Calculated properties

MoSi [P4/nmm] / r²SCAN / calculated density 7.40 g/cm^3 / energy relative to competing phases 57 meV per atom / cohesive energy Ec 5.52 eV atom⁻¹ / electronic density of states at the Fermi level N(EF) 0.30 per eV per atom
NaCdP [Pnma] / GW (G0W0 from r2SCAN) / computed band-gap energy 0.90 eV
CuCdGaS3 [I-42d] / r²SCAN / heat of formation -0.72 eV atom⁻¹
GeMoO5 [P4/n] / r2SCAN+U+rVV10 / rigidity modulus 47 GPa / Young's modulus E 109 GPa
TlScAl4CSe6 [F-43m] / r2SCAN+rVV10 / calculated density 4.74 g/cm^3 / cohesive energy Ec 4.50 eV atom⁻¹
Pd5Se4 [P2] / r²SCAN / magnetic moment 0.00 μ_B/atom
TbNiSiH2 [P63/mmc] / r²SCAN / rigidity modulus 78 GPa / Young's modulus E 193 GPa
cubic perovskite KPaO3 / HSE / computed band-gap energy 5.02 eV